Computed values

Q: What does rev-vdW-DF2 give for the band of the C-H stretch of CH3 bonded to three Mo (the higher in wavenumber of 2 such; one mode per cell) at the reacting site after the step Pt(MeCp)Me3 → Pt(MeCp)Me2* + Me* on clean Mo(110) (in-plane cell area of 1.1 nm²) (remark: such values missed their lab check in r2SCAN+rVV10; other bonds also changed, which the equation doesn't show; the product may have lower forms)?
A: The harmonic normal-mode frequency is 2853 1/cm.

Q: What does DD-PBE0 on HSE06 geometries give for nickel incorporated on the zirconium sublattice (Ni_Zr) in monoclinic zirconium dioxide (P21/c) (charge -2, spin 1, about C1 symmetry, nucleus: O with 2 Zr at 1.97 to 2.09 Å and 1 Ni at 1.98 Å, 1.98 Å from the atom with the most spin)?
A: The isotropic ¹⁷O HFCC is -23.7 MHz, the ¹⁷O anisotropic hfi parameter (A∥ − a)/2 is -4.98 MHz, the ¹⁷O quadrupole coupling constant is -1.07 MHz and the integrated spin magnetization in the atom's Voronoi volume is 0.048 electrons.

Q: What does LAK give for orthorhombic Ge2 Pt3 (Cmcm) (remark: not checked against measurements; the lattice has imaginary phonons at 295 K in one or more functionals)?
A: The ρ₀λ product along a (constant mean free path approximation) is 9.28 ×10⁻¹⁶ Ω m², the product of bulk resistivity and electron mean free path for current along b, with constant mean free path is 15.9 ×10⁻¹⁶ Ω m², the ρλ along the c axis at constant λ is 16.5 ×10⁻¹⁶ Ω m² and the direction-averaged ρ₀λ product (constant mean free path approximation) is 13.0 ×10⁻¹⁶ Ω m².

Q: What does r²SCAN+rVV10 give for the band of the Si-O stretch of OH bonded to Hf and Si (mixed with the torsion of OH bonded to Si; 2 modes per cell) at the reacting site before the step Hf-O-H* + AlMe3 → Hf-O-AlMe2* + CH4 (earlier: HfCl4 binds at O-H and loses Cl as HCl, then H2O replaces the grafted group's Cl with OH, releasing HCl (three times)) on α-cristobalite SiO2(101) surface with 4.9 single silanol groups per nm² (in-plane cell area of 1.6 nm²) (remark: such values missed their lab check in r2SCAN+rVV10)?
A: The intensity-weighted centroid of the harmonic frequencies is 843 1/cm and the harmonic wavenumber after deuteration (H → D) is 734 1/cm.

Task: estimate the DD-PBE0 on r²SCAN geometries result for an added Ta atom in a-Al2O3 (in charge state +3, E_F = (E_VBM + E_CBM)/2, averaged over the most favourable site per cell) (remark: not checked against measurements; a learned potential made the glass).
Answer: solution energy relative to an isolated Ta atom -7.56 eV

Task: estimate the HSE06 result for the carbon-carbon pair (C_i–C_i) in 4H-silicon carbide (lowest-energy structure taken separately for each charge) (remark: not checked against measurements).
Answer: Ω_rel at q = 0 21.4 Å3, dE_f/dε for biaxial strain in the (001) plane, tension positive, q = 0 -783 meV/%, strain derivative of the defect formation energy for uniaxial stress along [100] (tensile strain positive), charge state 0, minimum over defect orientations -451 meV/% and strain derivative of the defect formation energy for uniaxial stress along [100] (tensile strain positive), charge state 0, maximum over defect orientations -27 meV/%

Task: estimate the PBE0-D3(BJ)/SMD//B3LYP-D4 result for the breaking of the silicon–silicon bond in SiHF2-SiH3 (a molecular model of silicon) by the F⁻ anion with the NH4⁺ cation in water (microsolvated by 3 additional H2O, c(preassociated etchant) = 1 mol/L, associative path) (remark: this method missed its lab check; in ωB97M-V/SMD it lies below a neighboring minimum, so is no barrier from that side).
Answer: ΔG(TS3, 2 H transfers) vs. separated reactants at 25 °C 33.2 kJ mol⁻¹

Q: What does r²SCAN give for the Ti→Co substitution at the coincident-site-lattice interface of C54 TiSi2(001) and cubic 3C-SiC(111) (Si-terminated) (one solute per 0.59 nm² of interface, 3:7 surface-cell match, rotation angle 10.7°, SiC under 1.6% and 1% in-plane strain, a shortest, c longest) (remark: not checked against measurements; an idealized interface, with no sites tried inside the SiC)?
A: The E_seg at the most stable segregation site, relative to a substitutional site in bulk TiSi2 (negative if bound) is -1.56 eV.

Task: estimate the DD-PBE0 on HSE06 geometries result for the silicon-lithium pair (Si_Ga–Li_Ga) in beta-gallium(III) oxide (C2/m) (charge +1, spin 1, on the Ga site with 4 O at a mean 1.84 Å and the Ga site with 4 O at a mean 1.84 Å, about C1 symmetry, nucleus: Ga with 6 O at 1.91 to 2.09 Å, 2.0 Å from the atom with the most spin) (remark: the sign means little, as η is near 1).
Answer: e²qQ/h for ⁶⁹Ga -18.8 MHz

Task: estimate the harmonic transition-state theory on RPBE//rev-vdW-DF2 result for CH3CH2I* → CH2CH2I* + H* on Rh(111) precovered with 3.0 PF3/nm² (in-plane cell area 1.01 nm²) (remark: an adsorbed state may be short-lived; further bonds break past the saddle).
Answer: log10 of the backward rate constant in site⁻¹ s⁻¹ at 300 °C and unit coverages 9.9

Q: What does HSE06 give for the copper-lanthanum pair (Cu_i–La_Al) in alpha-aluminum oxide (R-3c) (charge 0, spin 1/2, about C1 symmetry, nucleus: Al with 6 O at 1.77 to 2.11 Å, 4.08 Å from the atom with the most spin) (remark: this charge is never the stable one; the isotropic part lacks core polarization)?
A: The smallest-magnitude principal component of A(²⁷Al) is 31.0 MHz, the aluminum-27 A-tensor principal value ranked second by magnitude is 31.2 MHz and the aluminum-27 A-tensor principal value with the largest magnitude is 35.8 MHz.

Task: estimate the HSE06 result for an As vacancy near the interface of pseudomorphic In0.5Ga0.5P on GaAs(001) (2.1 Å into the GaAs from interface 1, at a site bonded to 4 Ga) (remark: one site in one model).
Answer: total spin magnetic moment (q = -1) 0.00 μB and R_min(Ga-Ga) across the vacancy (charge -1) 2.81 angstrom

Q: What does LDA on r²SCAN+rVV10 geometries give for a free-standing (001) film of 6 cation layers cut from polar orthorhombic (Pca21) ZrO2 (polar axis c, 1×2 cell, with 2 × (OH⁻ added on the positive face and H⁺ added on the negative face), doped with 1 Ta for Zr and 1 N for O per 53 Å² cell, dopants in the outermost cation layer at the polarization's positive face) (remark: not checked against measurements; includes a lasting rearrangement of the host)?
A: The ΔE_sol for host + monoclinic TaON → doped host + monoclinic ZrO2 is -0.531 eV per Ta.

Task: estimate the HSE06 result for O on As's site next to Si on As's site in zinc-blende GaAs (F-43m) (charge -1, spin 1/2, about C1 symmetry, nucleus: O with 3 Ga at 1.98 to 2.04 Å, part of the defect, 3.05 Å from the atom with the most spin) (remark: this charge is never the stable one).
Answer: ¹⁷O principal hyperfine coupling constant (smallest in magnitude) -115 MHz, principal component of A(¹⁷O) with the second-largest magnitude -115 MHz, largest-magnitude principal value of the ¹⁷O hyperfine tensor -134 MHz and core contribution to the ¹⁷O Fermi contact term 2.44 MHz

Task: estimate the PBEsol result for platinum atoms randomly occupying ruthenium lattice sites in cubic ruthenium aluminide (Pm-3m) (concentration 24% on the ruthenium sublattice, 11.8 per 100 sites overall).
Answer: typical spacing from one platinum atom to the closest other platinum atom 2.98 angstrom, typical shortest Pt–Ru distance for each Pt atom 2.95 angstrom, typical shortest Pt–Al distance for each Pt atom 2.59 angstrom, typical spacing from one ruthenium atom to the closest other ruthenium atom 2.98 angstrom, typical shortest Ru–Al distance for each Ru atom 2.54 angstrom and typical spacing from one aluminum atom to the closest other aluminum atom 2.90 angstrom

Task: estimate the LAK with a full core hole on r²SCAN geometries result for a hydroxyl's O at interstitial H (charge +1) in amorphous In2O3 (remark: such values missed their lab check; a learned potential made the glass; some sites aren't minima in HSE06; some sites include a lasting rearrangement of the glass).
Answer: site-averaged O K-edge onset shift ΔE_onset (29 sites, relative to the same atom in the defect-free cell) 2.19 eV, lowest value over 29 sites of the oxygen K-edge X-ray absorption onset shift, referenced to the same atom without the defect 1.52 eV, maximum signed shift among 29 sites of the O K-edge NEXAFS onset from that of the same atom in the defect-free cell 2.64 eV, variability (1 SD) of the O K-edge absorption threshold shift across 29 sites 0.28 eV, O K-edge NEXAFS onset shift from the defect-free reference at the same atom, averaged over 6 sites with 2 In nearest neighbors 2.06 eV and O K-edge NEXAFS onset shift from the defect-free reference at the same atom, averaged over 22 sites with 3 In nearest neighbors 2.22 eV

Q: What does RPBE-D3//r²SCAN+rVV10 give for SiHCl3 adsorbed on bare rutile TiO2(110) (coverage 0.87 per nm², reacted: split into SiHCl2 (on O and Ti) and Cl (on Ti), 1 Si-Cl bond opened) (remark: not checked against measurements; depends on the slab's thickness; other products may be lower)?
A: The reactive adsorption energy relative to the gas-phase molecule (negative = exothermic) is -1.72 eV.

Q: What does optB86b-vdW on r²SCAN geometries give for hafnium diffusion by exchange with a vacancy in hexagonal pentatitanium trisilicide (P63/mcm) (at a Ti lattice site with a paired Ti vacancy, rich limits bounded by the pure elements or by spontaneously forming vacancies, no competing compounds included) (remark: the same calculation in r2SCAN missed its lab check; a structure wasn't relaxed in its final electronic state; diffusion in real samples may be far faster)?
A: The activation energy for diffusion including vacancy formation in the titanium-rich limit is 5.58 eV and the activation energy for diffusion including vacancy formation in the silicon-rich limit is 4.34 eV.

Task: estimate the RPBE//r²SCAN+rVV10 result for the reaction HBr(g) → HBr(surface, split or whole) on initially bare GaN(10-10), after adsorbing 4.1 HBr per nm² (0.99 nm² cell) (remark: not checked against measurements).
Answer: mean differential reaction energy over the range from zero to this coverage -2.63 eV and average reaction energy from 3.0 per nm² to this coverage -2.64 eV

Q: What does r²SCAN give for antimony incorporated on the yttrium sublattice (Sb_Y) in bixbyite yttria (yttrium site having 6 oxygen neighbours, mean distance 2.28 Å, excess of spin-up over spin-down worth 1 μB at charge -1 and 0 μB at charge -2) (remark: one charge is never the lowest (negative U); such energies were too low in their lab check)?
A: The Franck-Condon photoionization energy for electron release from charge -2 is 2.17 eV.

Task: estimate the PBE0-D3(BJ) on r²SCAN+rVV10 geometries result for one Kr atom in amorphous organosilicate dielectric (SiCOH) containing one -CH3 group per silicon atom (simulated as Si22C22O33H66) (most favorable site in one cell, center to nearest glass atom 2.84 Å before insertion, shortest contact after insertion 2.95 Å for Kr–H) (remark: not checked against measurements; the glass is a bond-switching model).
Answer: insertion energy (from the gas phase, negative when bound) -0.26 eV

Q: What does HSE06 ΔSCF on r²SCAN+rVV10 geometries give for a C atom (in C4H12NSi; bonded to 2 H, N and C; one of 2 alike) of the adsorbed product of the step O-H* + SiH2(NEt2)2 → O-SiH2(NEt2)* + HNEt2 on hydroxylated wurtzite ZnO(10-10), with 3.0 terminal OH, 3.0 bridging OH and 3.0 H2O per nm² (coverage 0.75 per nm²) (remark: not checked against measurements; the product may have lower forms)?
A: The C 1s core-electron binding-energy shift referenced to the C with 2 H, N and C neighbours in gas-phase bis(diethylamino)silane is -1.01 eV.

Task: estimate the HSE06 result for nitrogen vacancy (V_N) in the vicinity of the SiO2/GaN(1-100) interface (4.4 Å into the GaN from interface 1, at a site bonded to 4 Ga, Fermi level at the VBM of GaN, against N2 molecules) (remark: one site in one model; not checked against measurements).
Answer: defect formation energy in charge state +3 0.30 eV, defect formation energy in charge state +2 0.73 eV, defect formation energy in charge state +1 1.11 eV, defect formation energy in charge state 0 4.05 eV and defect formation energy in charge state -1 7.14 eV

Q: What does r²SCAN+rVV10 give for polar orthorhombic (Pca21) Hf0.5Zr0.5O2 with Mg on 3.12% of the cation sites and W on 3.12% of the cation sites (stress-free, one quasi-random Hf15Zr15MgWO64 cell, lowest unconstrained path found for polarization reversal in 32 formula units) (remark: not checked against measurements)?
A: The ferroelectric switching energy barrier is 40.7 meV per formula unit.